{"compound": "Bi2O2S (bismuth oxysulfide)", "space_group": "I4/mmm", "method": "PBE+D3(BJ)", "remark": "doubtful: it includes the strain energy of another functional's geometry", "formation enthalpy [eV per atom]": -1.10}
{"compound": "As2 Sb2 Ta5", "space_group": "C2/m", "method": "r2SCAN+rVV10", "remark": "doubtful: it includes the strain energy of another functional's geometry", "formation enthalpy [eV per atom]": -0.42}
{"compound": "RuAl", "space_group": "P213", "method": "optB88-vdW", "remark": "doubtful: it includes the strain energy of another functional's geometry", "formation enthalpy [eV per atom]": -0.47, "experimental value": "RuAl (Pm-3m): formation enthalpy -120 kJ/mol, or -0.64 eV/atom"}
{"compound": "C5 Ge1 Pb2 Si4", "space_group": "Cm", "method": "PET-OMAD-S (machine-learned potential)", "remark": "doubtful: the cells may differ in a second way, such as a distortion that only some of them made, so their differences needn't come from the stated change", "formation enthalpy [eV per atom]": 0.53}